Calculated properties

hydroxylated monoclinic HfO2(-111), with 2.3 terminal OH and 2.3 bridging OH per nm², reaction O-H* + GaEt3 → O-GaEt2* + C2H6 (first ligand exchange), 1.31 nm² cell | RPBE//r²SCAN+rVV10 (remark: r2SCAN+rVV10 missed its lab check on barriers; a higher saddle may lie on the way; other bonds change too) | barrier height referenced to the adsorbed state: 0.60 eV | apparent barrier referenced to separated reactants: 0.92 eV | reverse activation barrier measured from the adsorbed final state: 1.21 eV
SiO2(0001) (α-quartz, 9.7 geminal SiOH/nm²), etch step (*O)2SiF2 + CH3F(g) → (*O)SiF3 + *OCH3 (CH3F breaking the Si-O back bond), cell area 1.44 nm² | RPBE//r²SCAN+rVV10 (remark: r2SCAN+rVV10 missed its lab check on barriers) | E_act (adsorbed reactants → TS): 3.85 eV | ΔE‡ measured from the separated reactants: 3.76 eV | Ea,rev (from an intermediate): 1.10 eV
otherwise H-terminated 4H-SiC(000-1), reaction SiH2Cl2(g) → SiH2Cl* + Cl* (dissociative adsorption) at two neighbouring top atoms (bare C and bare C), 0.98 nm² supercell | rev-vdW-DF2//r²SCAN+rVV10 (remark: r2SCAN+rVV10 missed its lab check on barriers; a barrierless path may exist; a spin crossing wasn't calculated; its electronic state is in doubt) | barrier height referenced to the adsorbed state: 0.11 eV | apparent barrier referenced to separated reactants: -0.25 eV | energy barrier of the reverse step: 2.72 eV | overall barrier height, largest energy difference between any state and a later, higher one: 0.11 eV
clean (100)-oriented TiN surface, reaction Ru(tmm)(CO)3 → Ru(tmm)(CO)2* + CO* (Ru(tmm)(CO)3 = tricarbonyl(trimethylenemethane)ruthenium) at a full inhibitor layer of N,N-dimethylaniline (bound by PhNMe2 → C8H10N* + ½ H2; 2.2 per nm²), surface cell area 1.78 nm² | rev-vdW-DF2//r²SCAN+rVV10 (remark: not checked against measurements; its electronic state is in doubt) | surface reaction barrier starting from the adsorbed state: 2.16 eV
unpassivated Mo(110) surface, reaction Cu(acac)2 → Cu(acac)* + acac* (dissociative adsorption), 1.12 nm² supercell | r²SCAN+rVV10 (remark: this method missed its lab check on barriers; a higher saddle may lie on the way; a lower path may exist; crowded by its periodic images; the saddle covers only a later part of the step; the saddle may be that of another motion) | forward barrier from the beginning of the reaction path: 0.02 eV | apparent barrier referenced to separated reactants: -5.49 eV | energy barrier of the reverse step: 0.60 eV
Ge(110) with H termination away from the reaction site, reaction AsH2C(CH3)3(g) → AsHC(CH3)3* + H* (dissociative adsorption) at two bonded surface atoms (bare Ge and bare Ge), 1.36 nm² supercell | HSE06-D3(BJ)//r²SCAN+rVV10 with a ωB97M-V cluster correction (remark: r2SCAN+rVV10 missed its lab check on barriers) | barrier height referenced to the adsorbed state: 1.11 eV | apparent barrier referenced to separated reactants: -0.08 eV | energy barrier of the reverse step: 1.64 eV
Si0.5Ge0.5(100)-(2×1) with its dimer atoms each bearing one Cl, etch step (*Si)SiCl3 → *SiCl + SiCl2(g) (SiCl2 leaving; once the site has reacted with 2 Cl2), 1.22 nm² supercell | r²SCAN+rVV10 (remark: this method missed its lab check on barriers; includes the strain of a crowded layer; one random arrangement of the alloy) | activation energy barrier: 0.86 eV | reverse reaction barrier with the products still adsorbed: 0.22 eV
bare W(110), reaction SiPh(OMe)3 → C9H13O3Si* + H* (by C-H scission; SiPh(OMe)3 = trimethoxy(phenyl)silane), 1.13 nm² cell | r²SCAN+rVV10 (remark: this method missed its lab check on barriers; crowded by its periodic images) | surface reaction barrier starting from the adsorbed state: 0.94 eV | transition-state energy referenced to the reactants at infinite separation: -3.77 eV